Computed values

Calculations on ordered Si0.125Ge0.875 (P-43m) ((111) plane strained biaxially by -1.6%) with DFT-PBEsol yield a lowest optical phonon at the zone centre (negative if imaginary) of 65.29 cm⁻¹.

Calculations on ordered Co2Si0.25Ge0.75 (P-6m2) (external pressure of 7.5 GPa) with DFT (LDA) yield a density of states within about 0.4 eV of the Fermi level of 1.204 states/eV per atom.

Calculations on Al3ScZn2O8 (Cm) with DFT-PBEsol yield a mean distance from the Sc site to its 5 nearest neighbours of 1.986 Å.

With DFT-PBE, we obtain for BaSrHfTiO6 (Pmmm) (+1% biaxial strain in the (001) plane, other dimensions held) a calculated band gap of 2.26 eV.

Calculations on Ag3Fe4MgO8 (C2/m) with PBE+U yield a net magnetic moment of 0.56 μB/atom.

Calculations on CuAu-ordered Ga0.5Al0.5N with GW (G₀W₀@PBE) yield a calculated band gap of 4.31 eV.

Calculations on ordered MoS0.5Se1.5 (P-3m1) ((0001) plane strained biaxially by -1.5%) with PBE+D3(BJ) yield a calculated band gap of 0.44 eV.

Calculations on HfSi2C3 (P3m1) with PET-MAD-S 1.6 (machine-learned potential) yield a shear modulus (Hill average) of 75.02 GPa, a Young's modulus (Hill average) of 198.0 GPa, an elastic constant C11 of 357.2 GPa, an elastic constant C12 of 93.15 GPa, an elastic constant C13 of 88.39 GPa and an elastic constant C33 of 396.0 GPa.